At the vdW-DF-cx level, Nb3Ir (Pm-3n) shows a density of states within about 0.4 eV of the Fermi level of 0.766 states/eV per atom.

At the DFT (PBEsol) level, CrN4VW2 (P2/m) (1 + 1 superlattice) shows a density of states within about 0.4 eV of the Fermi level of 0.538 states/eV per atom.

According to DFT (PBE), fcc Ca (Fm-3m) has a density of states within about 0.4 eV of the Fermi level of 1.181 states/eV per atom.

At the DFT (PBE) level, NbW (Pm-3m) (1 + 1 superlattice) shows a density of states within about 0.4 eV of the Fermi level of 0.671 states/eV per atom.

According to DFT (PBEsol), CoFeMn (I4mm) has a density of states within about 0.4 eV of the Fermi level of 1.211 states/eV per atom, a spin polarisation near the Fermi level of 24.05 % and a largest spin moment on one atom of 2.189 μB.

According to DFT (PBE), B2CHf2Zr (P3m1) has a density of states within about 0.4 eV of the Fermi level of 0.406 states/eV per atom.

According to r2SCAN meta-GGA, Ta2CN (P-62m) (1 + 1 superlattice) has a density of states within about 0.4 eV of the Fermi level of 0.311 states/eV per atom.

According to GFN1-xTB (tight binding), MoNbSe4 (P-6m2) has a density of states within about 0.4 eV of the Fermi level of 0.550 states/eV per atom.

According to DFT (PBE), AlCu2InO4 (P3m1) (2 + 2 superlattice) (remark: doubtful) has a density of states within about 0.4 eV of the Fermi level of 0.473 states/eV per atom and a spin polarisation near the Fermi level of -15.20 %.

At the r2SCAN meta-GGA level, ordered NiGa0.5Al0.5 (P4/mmm) shows a density of states within about 0.4 eV of the Fermi level of 0.433 states/eV per atom.

According to DFT-LDA, Au2Bi2Cl2NP (R3m) (1 + 1 superlattice) has a density of states within about 0.4 eV of the Fermi level of 0.375 states/eV per atom.

According to LAK, MoS2Se2V (P3m1) has a density of states within about 0.4 eV of the Fermi level of 0.145 states/eV per atom, a spin polarisation near the Fermi level of -31.57 % and a largest spin moment on one atom of 1.036 μB.

According to DFT (PBEsol), IrPt (R-3m) (2 + 2 superlattice) has a density of states within about 0.4 eV of the Fermi level of 1.186 states/eV per atom, a Drude plasma energy (mean over directions) of 7.954 eV, a Drude plasma energy (in the basal plane) of 8.324 eV, a Drude plasma energy (along c) of 7.155 eV, a resistivity times mean free path, ρλ (mean over directions) of 4.510 10⁻¹⁶ Ω m² and a resistivity times mean free path, ρλ (in the basal plane) of 4.031 10⁻¹⁶ Ω m².

At the WC level, Ta2SnPbS4 (P-3m1) (1 + 1 superlattice) shows a density of states within about 0.4 eV of the Fermi level of 0.302 states/eV per atom.

At the r2SCAN meta-GGA level, dhcp Al (P63/mmc) shows a density of states within about 0.4 eV of the Fermi level of 0.374 states/eV per atom.

According to DFT-LDA, AuMgNiZn (P4/mmm) (1 + 1 superlattice) has a density of states within about 0.4 eV of the Fermi level of 0.436 states/eV per atom.